DFT results

| crystal | system | method | remark | result |
|---|---|---|---|---|
| bare MgO(100) surface | Zn atom (bonded to 2 C, and to O of the surface) of intact adsorbed ZnEt2, coverage 0.71 per nm² | r2SCAN ΔSCF on r2SCAN+rVV10 geometries | not checked against measurements | core-level Zn 2p3/2 binding-energy shift (relative to Zn bonded to 2 C in gaseous ZnEt2) -2.20 eV; initial-state part of the Zn 2p3/2 shift (relative to Zn bonded to 2 C in gaseous ZnEt2) -1.05 eV; final-state (screening) part of the Zn 2p3/2 shift (relative to Zn bonded to 2 C in gaseous ZnEt2) -1.15 eV |
| gaseous InH(SiMe3) | name: hydrido(trimethylsilyl)indium | ωB97M-V//ωB97X-D3(BJ) | not checked against measurements | electron affinity (adiabatic) 1.39 eV |
| S_Mo in Mo3Si(110) (Si-terminated, site depth 4.1 Å) | - | rev-vdW-DF2 | - | signed vertical distance of S above the clean slab's top atoms -4.05 Å; S off-centering distance 0.69 Å; shortest S–Mo distance 2.36 Å; shortest S–Si distance 2.43 Å; net Bader charge of S -0.96 e; maximum atomic displacement d_max in the host 0.28 Å |
| non-crystalline In–Ga–Zn oxide with [In]:[Ga]:[Zn] = 1:1:4 | In atom (bonded to 6 O; 3.59 Å from the defect) at an O vacancy holding one H (charge -1; as H on metal; the missing O was bonded to 1 Ga and 2 Zn; nearest metals Zn at 1.6 Å, Zn at 1.7 Å, Zn at 2.1 Å, Zn at 2.2 Å and Zn at 3.3 Å) | DFT-r2SCAN | such values missed their lab check, which had only other elements; a learned potential made the glass; it may ionize in a larger cell; metals trap two of the electrons, and in HSE06 such forms are almost never as stable as charge +1; includes a lasting rearrangement of the glass | ¹¹⁵In NQCC (C_Q) 209 MHz; electric field gradient asymmetry parameter 0.56 |